When BaYCuTe3 (space group Cmcm) is calculated with r²SCAN+rVV10, the density is 6.01 g/cm³, the energy above competing phases is -33 meV/atom and the cohesive energy is 4.50 eV/atom.
We ran r²SCAN+U on strontium copper tungstate (Sr2CuWO6) (space group I4/m) and found that its density is 6.92 g/cm³ and its energy above competing phases is 9 meV/atom.
When In3Te2 (space group R-3m) is calculated with r2SCAN, the density is 6.14 g/cm³, the energy above competing phases is 139 meV/atom, the cohesive energy is 2.59 eV/atom and the states at Fermi level is 0.33 per eV per atom.
We ran r2SCAN on CTaV2 (space group Cmcm) and found that its density is 10.39 g/cm³, its energy above competing phases is 56 meV/atom, its cohesive energy is 6.67 eV/atom and its states at Fermi level is 0.36 per eV per atom.
When Ta3S2 (space group Aem2) is calculated with r2SCAN, the density is 11.00 g/cm³, the energy above competing phases is -45 meV/atom, the cohesive energy is 6.84 eV/atom and the states at Fermi level is 0.07 per eV per atom.
When MgNaO4V (space group Cmcm) is calculated with r²SCAN+U, the density is 3.24 g/cm³ and the energy above competing phases is 7 meV/atom.
We ran r2SCAN on AgF5Zn2 (space group Cmcm) and found that its density is 5.38 g/cm³, its energy above competing phases is 34 meV/atom and its cohesive energy is 3.48 eV/atom.
As measured, CaGa2Se4 (BaIn2Se4 type, Fddd) has a density of 4.68 g/cm³ (directly measured density). When calcium selenogallate (CaGa2Se4) (space group I-4) is calculated with r²SCAN+rVV10, the density is 4.54 g/cm³, the energy above competing phases is 53 meV/atom and the cohesive energy is 3.85 eV/atom.
We ran r2SCAN on Sc2MgGa2 (space group P4/mbm) and found that its density is 4.24 g/cm³, its energy above competing phases is -8 meV/atom, its cohesive energy is 3.66 eV/atom and its states at Fermi level is 0.60 per eV per atom.
We ran r2SCAN on SrGaSbO5 (space group P-1) and found that its density is 5.59 g/cm³, its energy above competing phases is -10 meV/atom and its cohesive energy is 4.94 eV/atom.
As measured, BaCoO3 (P63/mmc) has a density of 6.1 g/cm³ (BaNiO3 type). When 2H-BaCoO3 (space group P63/mmc) is calculated with r2SCAN, the density is 6.22 g/cm³, the energy above competing phases is -61 meV/atom, the cohesive energy is 5.11 eV/atom and the states at Fermi level is 0.50 per eV per atom.
We ran r2SCAN on CuHfRbSe3 (space group P2_1/m) and found that its density is 5.96 g/cm³, its energy above competing phases is -61 meV/atom and its cohesive energy is 4.40 eV/atom.
When CdGaNO (space group Pmc2_1) is calculated with r2SCAN, the density is 6.44 g/cm³, the energy above competing phases is 162 meV/atom and the cohesive energy is 3.70 eV/atom.
When Ag6Cl12Cr (space group R-3) is calculated with r²SCAN+rVV10, the density is 4.38 g/cm³, the energy above competing phases is 26 meV/atom, the cohesive energy is 2.82 eV/atom and the states at Fermi level is 0.38 per eV per atom.
When C2Nb4Si (space group Cmcm) is calculated with r2SCAN, the density is 7.37 g/cm³, the energy above competing phases is 51 meV/atom, the cohesive energy is 7.17 eV/atom and the states at Fermi level is 0.36 per eV per atom.
When BaO12Sr3Ti4 (space group P4/mmm) is calculated with r²SCAN+rVV10, the density is 5.41 g/cm³, the energy above competing phases is 3 meV/atom and the cohesive energy is 6.61 eV/atom.
We ran r²SCAN+rVV10 on aluminum fluoride oxide (AlOF) (space group Pnma) and found that its density is 3.43 g/cm³, its energy above competing phases is 83 meV/atom and its cohesive energy is 6.02 eV/atom.
We ran r2SCAN on BaCaMg (space group I4/mmm) and found that its density is 2.46 g/cm³, its cohesive energy is 1.94 eV/atom and its states at Fermi level is 0.94 per eV per atom.
We ran r2SCAN on BaV2O6 (space group C222) and found that its density is 3.92 g/cm³, its energy above competing phases is -14 meV/atom and its cohesive energy is 6.00 eV/atom.
When As3Y4 (space group R-3m) is calculated with rev-vdW-DF2, the density is 5.23 g/cm³, the energy above competing phases is 52 meV/atom and the states at Fermi level is 0.36 per eV per atom.
We ran vdW-DF-cx on B2Fe5 (space group C2/c) and found that its density is 7.63 g/cm³, its energy above competing phases is 49 meV/atom and its states at Fermi level is 0.68 per eV per atom.
When GaN4Ti3 (space group Pm-3m) is calculated with r2SCAN, the density is 5.84 g/cm³, the energy above competing phases is 238 meV/atom, the cohesive energy is 5.89 eV/atom and the states at Fermi level is 0.41 per eV per atom.
We ran r2SCAN on Er2Fe3Al (space group R-3m) and found that its density is 8.69 g/cm³, its energy above competing phases is 20 meV/atom and its states at Fermi level is 0.70 per eV per atom.
When HfNTi (space group P3m1) is calculated with r2SCAN, the density is 9.53 g/cm³, the energy above competing phases is 64 meV/atom, the cohesive energy is 6.65 eV/atom and the states at Fermi level is 0.84 per eV per atom.